HSE06 run on Al₂TiZr (P4/mmm) finished: mean density of states in a window of roughly ±0.4 eV centred on E_F = 0.593 states/eV per atom
BEEF-vdW run on GaMgP (P4/nmm) finished: mean density of states in a window of roughly ±0.4 eV centred on E_F = 0.339 states/eV per atom
HSE06 run on NiPt5Cu4Ga2 (C2/m) finished: mean density of states in a window of roughly ±0.4 eV centred on E_F = 0.276 states/eV per atom, Ni₃Cu₂Ga–Pt₃Cu₂Ga mixing energy (Cmmm endmembers as reference) = -7.349 meV/atom
SOGGA11 run on Nb₃HfSi₂C₆ (P3m1) finished: mean density of states in a window of roughly ±0.4 eV centred on E_F = 0.396 states/eV per atom
LAK run on CaF2-type cobalt disilicide (remark: doubtful) finished: mean density of states in a window of roughly ±0.4 eV centred on E_F = 0.296 states/eV per atom
AM05 run on Pd4Pt (Fmmm) finished: mean density of states in a window of roughly ±0.4 eV centred on E_F = 1.692 states/eV per atom
PBEsol run on La2Au4Zn3Cd (C222) finished: mean density of states in a window of roughly ±0.4 eV centred on E_F = 0.523 states/eV per atom, highest Γ-point phonon frequency of the simulation cell = 172.8 cm⁻¹, LaAu₂Zn₂–LaAu₂Cd₂ mixing energy (I4/mmm endmembers as reference) = 7.628 meV/atom
HSE06 run on In₃NAs₂ (P3m1), in the In₃NP₂ lattice finished: mean density of states in a window of roughly ±0.4 eV centred on E_F = 0.056 states/eV per atom
HSE12s run on Zn₂CuLaGe (Fmm2) finished: mean density of states in a window of roughly ±0.4 eV centred on E_F = 0.338 states/eV per atom
LDA+U run on LaSrBa₁₀ (I4/mmm) finished: mean density of states in a window of roughly ±0.4 eV centred on E_F = 1.491 states/eV per atom
GAM run on Sb (P4/mmm) finished: mean density of states in a window of roughly ±0.4 eV centred on E_F = 0.538 states/eV per atom
rVV10 run on Ni₂NbW₆Ta₃ (Immm), in the Ta₃W₆NbMo₂ lattice finished: mean density of states in a window of roughly ±0.4 eV centred on E_F = 0.881 states/eV per atom
PBEsol run on Hf4CoAg (P4/mmm) finished: mean density of states in a window of roughly ±0.4 eV centred on E_F = 0.708 states/eV per atom, spin polarisation in the vicinity of the Fermi level = -6.55 %, maximum spin magnetic moment on a single atom = 0.410 Bohr magnetons
MS1 run on V₄Hf₂CN₅ (P3m1) finished: mean density of states in a window of roughly ±0.4 eV centred on E_F = 0.595 states/eV per atom
PBEsol run on Zn₃Ru₆TaZr₂ (Cmmm) finished: mean density of states in a window of roughly ±0.4 eV centred on E_F = 0.841 states/eV per atom, Hill-averaged shear modulus G_H = 88.44 GPa, Hill-averaged Young's modulus = 233.3 GPa, Poisson's ratio (Voigt–Reuss–Hill average) = 0.319, v_L (polycrystal) = 5.522 km s⁻¹, polycrystalline transverse sound velocity = 2.846 km s⁻¹
LDA run on BiNiSe (Pmn2₁) finished: mean density of states in a window of roughly ±0.4 eV centred on E_F = 0.539 states/eV per atom
r²SCAN run on AgPd₂Ba₂ (C2/m) finished: mean density of states in a window of roughly ±0.4 eV centred on E_F = 0.449 states/eV per atom, highest Γ-point phonon frequency of the simulation cell = 134.6 cm⁻¹
mBEEF run on RuCo₂Si₂ (Fmmm) finished: mean density of states in a window of roughly ±0.4 eV centred on E_F = 1.001 states/eV per atom
rev-vdW-DF2 run on ZrHf₂Sc₉ (Immm), under uniaxial strain of -2.25% in the [010] direction finished: mean density of states in a window of roughly ±0.4 eV centred on E_F = 1.573 states/eV per atom
LDA run on Au₁₀VTa (Imm2) (remark: not the ground state) finished: mean density of states in a window of roughly ±0.4 eV centred on E_F = 0.578 states/eV per atom, spin polarisation in the vicinity of the Fermi level = 14.77 %, maximum spin magnetic moment on a single atom = 1.107 Bohr magnetons
r²SCAN run on 9R-BaRuO3 (R-3m), -0.8% uniaxial strain along [0001] finished: mean density of states in a window of roughly ±0.4 eV centred on E_F = 0.593 states/eV per atom, E(ε) − E(0) = 0.607 meV/atom, uniaxial stress (tension positive) = -1.778 GPa
HSE06 run on Fe₃Mn₅N₂ (I4/mmm) finished: mean density of states in a window of roughly ±0.4 eV centred on E_F = 0.202 states/eV per atom, spin polarisation in the vicinity of the Fermi level = -48.38 %, maximum spin magnetic moment on a single atom = 3.526 Bohr magnetons, Mn₄N–Fe₄N mixing energy (Pm-3m endmembers as reference) = -104.2 meV/atom
OFR2 run on Pt₂VHf (Imma) finished: mean density of states in a window of roughly ±0.4 eV centred on E_F = 0.757 states/eV per atom
HSE06 run on ZrTa₂C₃ (P4/nmm) finished: mean density of states in a window of roughly ±0.4 eV centred on E_F = 0.227 states/eV per atom
rVV10 run on Ta₂W₂S₇Se (P3m1) finished: mean density of states in a window of roughly ±0.4 eV centred on E_F = 0.354 states/eV per atom, Hill-averaged shear modulus G_H = 30.77 GPa, Hill-averaged Young's modulus = 78.17 GPa, elastic modulus C11 = 195.5 GPa, elastic modulus C12 = 58.91 GPa, elastic modulus C13 = 10.60 GPa
HSE06 run on Ni₄PtCo (P2/m) (remark: doubtful: it relaxed to a cell whose proportions differ from the given one's by over 8%) finished: mean density of states in a window of roughly ±0.4 eV centred on E_F = 0.343 states/eV per atom, spin polarisation in the vicinity of the Fermi level = -40.93 %, maximum spin magnetic moment on a single atom = 2.356 Bohr magnetons
WC run on IrAl5 (I4/mcm) finished: mean density of states in a window of roughly ±0.4 eV centred on E_F = 0.308 states/eV per atom
rVV10 run on Re₅S₆Se₄ (Cm) finished: mean density of states in a window of roughly ±0.4 eV centred on E_F = 0.429 states/eV per atom
r2SCAN+rVV10 run on HfZrTiN3 (C2) finished: mean density of states in a window of roughly ±0.4 eV centred on E_F = 0.385 states/eV per atom
PBEsol run on NbTi₄ZrN₆ (P3m1) finished: mean density of states in a window of roughly ±0.4 eV centred on E_F = 0.412 states/eV per atom, Hill-averaged shear modulus G_H = 178.5 GPa, Hill-averaged Young's modulus = 446.2 GPa, elastic modulus C11 = 511.6 GPa, elastic modulus C12 = 162.4 GPa, elastic modulus C13 = 209.1 GPa
PBEsol+D3(BJ) run on CuO (P3221) finished: mean density of states in a window of roughly ±0.4 eV centred on E_F = 0.671 states/eV per atom
r²SCAN run on Pd₈Mo₃Nb (C2/m) finished: mean density of states in a window of roughly ±0.4 eV centred on E_F = 0.605 states/eV per atom, Hill-averaged shear modulus G_H = 98.44 GPa, Hill-averaged Young's modulus = 258.7 GPa, Poisson's ratio (Voigt–Reuss–Hill average) = 0.314, v_L (polycrystal) = 5.651 km s⁻¹, polycrystalline transverse sound velocity = 2.942 km s⁻¹